DFT results

## monoclinic HfO2 (space group P2_1/c), tungsten dopant on a hafnium site neighboring a magnesium dopant on a hafnium site, charge -1, spin 1/2, about C1 symmetry, nucleus: Hf with 7 O at 2.04 to 2.24 Å, 3.48 Å from the atom with the most spin
HSE06 results
integrated spin magnetization in the atom's Voronoi volume: 0.001 electrons
integrated d spin density inside the atomic PAW sphere: 0.001 electrons

## 4H-SiC, vanadium dopant on a silicon site neighboring a magnesium dopant on a silicon site, 4H polytype, charge +1, spin 1, on the hexagonal site of Si and the quasi-cubic site of Si, about Cs symmetry, nucleus: Si with 4 C at 1.84 to 1.88 Å, 1.84 Å from the atom with the most spin, mean of 2 alike
r2SCAN on HSE06 geometries results
integrated spin magnetization in the atom's Voronoi volume: -0.002 electrons

## monoclinic ZrO2, oxygen self-interstitial neighboring a hafnium dopant on a zirconium site, charge +1, spin 1/2, about C1 symmetry, nucleus: Zr with 8 O at 2.10 to 2.30 Å, 2.19 Å from the atom with the most spin
DD-PBE0 on HSE06 geometries results
remark: this charge is never the stable one
integrated spin magnetization in the atom's Voronoi volume: -0.013 electrons

## hexagonal La2O3, oxygen vacancy neighboring a fluorine dopant on an oxygen site, charge -1, spin 1, on the O site with 6 La at a mean 2.73 Å and the O site with 4 La at a mean 2.39 Å, about Cs symmetry, nucleus: La with 6 O at 2.41 to 3.04 Å, with the most spin
PBEsol on HSE06 geometries results
integrated spin magnetization in the atom's Voronoi volume: 0.414 electrons

## wurtzite AlN (space group P63mc), Si on Al's site next to a vacancy of Al, charge +1, spin 3/2, about C1 symmetry, nucleus: Si with 4 N at 1.70 to 1.79 Å, part of the defect, 5.02 Å from the atom with the most spin
DD-PBE0 on HSE06 geometries results
remark: the ground state is unsure
integrated spin magnetization in the atom's Voronoi volume: -0.001 electrons

## diamond cubic Si (space group Fd-3m), chromium at an interstitial site neighboring substitutional gold, charge -1, spin 2, about Cs symmetry, nucleus: Si with 4 Si at 2.32 to 2.36 Å, 4.83 Å from the atom with the most spin
r2SCAN on HSE06 geometries results
remark: sensitive to the k-mesh
integrated spin magnetization in the atom's Voronoi volume: 0.030 electrons

## zinc-blende SiGe, manganese dopant on a silicon site, an ordered alloy, charge -1, spin 2, about Cs symmetry, nucleus: Ge with 3 Si at 2.36 to 2.40 Å and 1 Mn at 2.47 Å, 2.47 Å from the atom with the most spin, mean of 2 alike
DD-PBE0 on HSE06 geometries results
remark: may be spin-contaminated
integrated spin magnetization in the atom's Voronoi volume: -0.017 electrons

## zinc-blende GaAs, iron at an interstitial site, charge +2, spin 2, about C3v symmetry, nucleus: As with 4 Ga at 2.51 to 2.52 Å and 1 Fe at 2.61 Å, 2.61 Å from the atom with the most spin
DD-PBE0 on HSE06 geometries results
integrated spin magnetization in the atom's Voronoi volume: 0.072 electrons

## ZrHfO4 (space group Pc), oxygen vacancy neighboring a tungsten dopant on a hafnium site, polar orthorhombic phase, Hf and Zr in alternate (001) planes, charge 0, spin 1, on the O site with 2 Hf and 2 Zr at a mean 2.19 Å, about C1 symmetry, nucleus: Hf with 7 O at 2.05 to 2.25 Å, 3.49 Å from the atom with the most spin
PBEsol on HSE06 geometries results
integrated spin magnetization in the atom's Voronoi volume: 0.007 electrons

## zinc-blende GaP, hafnium dopant on a gallium site, charge -1, spin 1, about C3v symmetry, nucleus: Ga with 4 P at 2.35 to 2.36 Å, 7.73 Å from the atom with the most spin, mean of 6 alike
PBEsol on HSE06 geometries results
integrated spin magnetization in the atom's Voronoi volume: 0.007 electrons

## tetragonal TiSrO3 (space group I4/mcm), molybdenum dopant on a titanium site, charge -1, spin 3/2, about C4h symmetry, nucleus: Ti with 6 O at 1.88 to 1.99 Å, 3.9 Å from the atom with the most spin, mean of 6 alike
PBEsol on HSE06 geometries results
remark: some of the distortion may be the host's own
integrated spin magnetization in the atom's Voronoi volume: 0.111 electrons